Calculated properties

Q: What does r2SCAN+rVV10 on r2SCAN geometries give for a single interstitial Rh atom in a-Ta<sub>2</sub>O<sub>5</sub> (E<sub>F</sub> − E<sub>VBM</sub> = E<sub>g</sub>/2) (remark: not checked against measurements; a learned potential made the glass)?
A: The ground-state charge state is 2 e.

Q: What does r2SCAN give for Nb on Hf's site next to interstitial O in monoclinic HfO2 (space group P21/c) (charge -1, atom: Hf with 8 O at 2.04 to 2.36 Å, 2.2 Å from the defect)?
A: The ground-state Bader charge of Hf is 2.65 e and the change in Hf Bader charge relative to the perfect crystal is 0.00 e.

Q: What does rev-vdW-DF2 give for the band of the umbrella of CH3 bonded to Si (3 modes per cell) at the reacting site before the step O-SiMe3* + Al2Me6 → O-Al2Me5* + SiMe4 (earlier: SiMe3(NMe2) binds at O-H and loses NMe2 as HNMe2) on hydroxylated alpha-Al<sub>2</sub>O<sub>3</sub> (0001) carrying 15.3 × 10¹⁴ bridging OH/cm² (1.4 nm² surface cell) (remark: such values missed their lab check in r2SCAN+rVV10)?
A: The intensity-weighted average harmonic wavenumber is 1217 1/cm.

Task: estimate the transition-state theory on RPBE//r2SCAN+rVV10 result for the reaction N-WCl4* + NH3 + NH3 → N-WCl3(NH2)* + NH3·HCl (co-reactant's ligand exchange; following N-H* + WCl5 → N-WCl4* + HCl; the grafted W is bonded to one N of the surface; one surface proton has also moved) on β-Si3N4(0001) with 6.0 NH2 and 6.0 NH per nm² (1.50 nm² cell) (remark: r2SCAN+rVV10 missed its lab check on barriers; the products lie above the transition state).
Answer: log₁₀ of the first-order rate constant for reaction from the adsorbed state, in s⁻¹, at 100 °C -1.7, log₁₀ of the first-order rate constant for reaction from the adsorbed state, in s⁻¹, at 200 °C 1.2, log₁₀ of the first-order rate constant for reaction from the adsorbed state, in s⁻¹, at 300 °C 3.1 and log₁₀ of the first-order rate constant for reaction from the adsorbed state, in s⁻¹, at 400 °C 4.4